First-principles data

Q: What does r2SCAN meta-GGA give for BaSrTiPbO6 in Pmm2, no. 25 (remark: doubtful: the cell and its end members may not have kept one structure)?
A: The formation energy referenced to the P4mm phases of Ba2TiPbO6 and Sr2TiPbO6 is 3.466 meV atom⁻¹.